{"compound": "dissociation of adsorbed HCOOH into adsorbed CHOH and O on the Ru(0001) surface precovered with 1.9 MeCp ligands per nm²", "system": "1.59 nm² cell", "method": "r2SCAN+rVV10//rev-vdW-DF2", "remark": "the same calculation in rev-vdW-DF2 missed its lab check on clean surfaces' barriers; any barrier to entering the layer is left out", "energy of the activated complex relative to the reactant in the gas phase [eV]": -0.27}
{"compound": "CH3CH2OH* dissociation to CH3CH2O* + H* on C6H6/Mo(110) with 1.7 C6H6 species/nm²", "system": "1.75 nm² cell", "method": "optB88-vdW//rev-vdW-DF2", "remark": "the same calculation in rev-vdW-DF2 missed its lab check on clean surfaces' barriers; any barrier to entering the layer is left out", "energy of the activated complex relative to the reactant in the gas phase [eV]": -0.67}